HSE06 hybrid DFT gives Sn3Si3Ge2 (space group Cm, No. 8) a ΔE_f of 0.14 eV atom⁻¹.
SOGGA predicts that Cu4P (space group I4/m, No. 87) has a ΔE_f of -0.03 eV atom⁻¹.
r2SCAN+rVV10 gives Al3Cu2Sr (space group P6/mmm, No. 191) a ΔE_f of -0.31 eV atom⁻¹.
PET-MAD-S 1.6 (machine-learned potential) predicts that TlBa2CsI6 (space group R3, No. 146) has a ΔE_f of -1.87 eV atom⁻¹.
HSE06 hybrid DFT predicts that SnInAu6 (space group Fm-3m, No. 225) (remark: doubtful: it includes the strain energy of another functional's geometry) has a ΔE_f of -0.06 eV atom⁻¹.
DFT (PBEsol) predicts that ZnHg4S3Se2 (space group R3m, No. 160) has a ΔE_f of -0.29 eV atom⁻¹.
r2SCAN+D3(BJ) gives GaInO3 (space group Cmc21, No. 36) a ΔE_f of -1.92 eV atom⁻¹.
r2SCAN+SOC gives Sn2Zn2CaBa (space group P-3m1, No. 164) a ΔE_f of -0.61 eV atom⁻¹.
HSE06 hybrid DFT gives AgZr2Au3 (space group P4/mmm) a ΔE_f of -0.36 eV atom⁻¹.
DFT-LDA gives NbAu3Se2Te2 (space group Cmm2, No. 35) (remark: doubtful: it includes the strain energy of another functional's geometry) a ΔE_f of -0.22 eV atom⁻¹.
DFT (PBEsol) predicts that CdYLa2 (space group P4/mmm, No. 123) has a ΔE_f of -0.11 eV atom⁻¹.
DFT (PBEsol) predicts that In2Ag3Cu (space group P2/m, No. 10) (remark: doubtful: it relaxed to a cell whose proportions differ from the given one's by over 8%) has a ΔE_f of 0.00 eV atom⁻¹.
r2SCAN+rVV10 predicts that PdKCsICl3 (space group Pm, No. 6) (remark: doubtful: it includes the strain energy of another functional's geometry) has a ΔE_f of -1.56 eV atom⁻¹.
r2SCAN+D3(BJ) predicts that AuSrSi (space group P63/mmc, No. 194) (remark: doubtful: it includes the strain energy of another functional's geometry) has a ΔE_f of -0.70 eV atom⁻¹.
vdW-DF3-opt1 predicts that AuAgBaF6 (space group C2, No. 5) has a ΔE_f of -2.05 eV atom⁻¹.
DFT-LDA predicts that TaNi (space group P4/nmm) has a ΔE_f of -0.25 eV atom⁻¹.
DFT-LDA predicts that Rh2B3 (space group P63/mmc, No. 194) has a ΔE_f of -0.14 eV atom⁻¹.
r2SCAN meta-GGA gives ScB4N5 (space group I-4m2, No. 119) a ΔE_f of -1.00 eV atom⁻¹.
rSCAN predicts that K2LiIrBr6 (space group P-3m1) (remark: doubtful: it includes the strain energy of another functional's geometry) has a ΔE_f of -1.40 eV atom⁻¹.
BLYP gives Ga2CuV (space group P4/mmm, No. 123) a ΔE_f of -0.02 eV atom⁻¹.
r2SCAN meta-GGA gives Pb3HgSe4 (space group P4/mmm) a ΔE_f of -0.51 eV atom⁻¹.
r2SCAN meta-GGA gives BiCoTe (space group Pmn21, No. 31) a ΔE_f of -0.05 eV atom⁻¹.
DFT-LDA predicts that Cs3Tl2InO6 (space group C2/m) (remark: doubtful: it includes the strain energy of another functional's geometry) has a ΔE_f of -1.45 eV atom⁻¹.
MS-PBEl gives Cr4NbTi (space group F-43m, No. 216) a ΔE_f of 0.03 eV atom⁻¹.
r2SCAN meta-GGA predicts that AlAuS2 (space group I4/mcm, No. 140) has a ΔE_f of -0.66 eV atom⁻¹.
SevenNet-0 (machine-learned potential) gives ZnBa2Te2F2 (space group P-4m2, No. 115) a ΔE_f of -2.34 eV atom⁻¹.
MACE-MPA-0 (machine-learned potential) gives Ta4NbTi (space group F-43m, No. 216) a ΔE_f of 0.21 eV atom⁻¹.
BEEF-vdW gives AlGaIn2N4 (space group P3m1, No. 156) a ΔE_f of -0.29 eV atom⁻¹.
r2SCAN meta-GGA gives AuNbTi (space group P4/nmm, No. 129) a ΔE_f of -0.32 eV atom⁻¹.
r2SCAN meta-GGA predicts that Cu5W (space group C2/m, No. 12) has a ΔE_f of 0.38 eV atom⁻¹.
r2SCAN+D3(BJ) predicts that InGa3PSb3 (space group Pmm2) has a ΔE_f of -0.24 eV atom⁻¹.
PET-MAD-S 1.6 (machine-learned potential) gives CsLi2AsBr6 (space group R-3) a ΔE_f of -1.42 eV atom⁻¹.